DFT-PBEsol gives Sc4HfRu in P4/mmm a lowest optical phonon at the zone centre (negative if imaginary) of 58.48 cm⁻¹.
DFT-PBEsol predicts that CoBaO3 in Cmcm, No. 63 (remark: doubtful) has a lowest optical phonon at the zone centre (negative if imaginary) of -266.4 cm⁻¹.
optB88-vdW gives ordered HfSSe0.25Te0.75 in P1, No. 1 (remark: doubtful: the average over energy may be far from the value at the Fermi level itself, and can even change the other way) a density of states within about 0.4 eV of the Fermi level of 0.192 states/eV per atom.
r²SCAN+rVV10 predicts that the (11-20) surface plane of SnTi4C2Se in P-6m2, No. 187 (slab thickness = 4.8 Å) has a surface energy of 2.25 J/m².
DFT (LDA) gives a Br-for-Se substitution (Br_Se) in ordered Cd0.5Hg0.5Se in I-42d, No. 122 (1 out of 16) a computed gap between filled and empty levels of 0.000 eV.
DD-RSH-CAM predicts that a N-for-O substitution (N_O) in MgHOF in Pnma, No. 62 (1 out of 8) has a computed widest gap near the Fermi level of 6.566 eV, a computed gap between filled and empty levels of 6.566 eV, a net spin moment of the cell of 1 μB and a largest spin moment on one atom of 0.612 μB.
r²SCAN+D3(BJ) gives a neutral Sc-on-Zn antisite (Sc_Zn) in ZnPtSc in P31m, No. 157 (pure-element reservoirs, 27-atom supercell) a defect formation energy of -0.33 eV.
DFT-PBEsol gives a Hg-for-Cd substitution (Hg_Cd) in CdFr2Se2 in Ibam, No. 72 (1 out of 6) a substitution energy of 0.67 eV.
MS-PBEl predicts that anti-Ruddlesden-Popper Sr4Sb2O in I4/mmm has a hole mass (harmonic mean over directions) of 0.312 m_e.
DFT-r2SCAN predicts that the (010) surface plane of Mg2SrO3 in Immm, No. 71 (slab thickness = 4.1 Å) has a surface energy of 1.01 J/m².
r²SCAN+D3(BJ)-ATM gives a neutral Al monovacancy (V_Al) (site 4 of 7) in Al11NbTi4 in P4mm, No. 99 (pure-element reservoirs, 64-atom supercell) a defect formation energy of 2.67 eV.
DFT-HSE06 gives a Se-for-P substitution (Se_P) in ordered CaNi2P0.5As1.5 in P-4m2, No. 115 (1 out of 4) a substitution energy of 0.17 eV.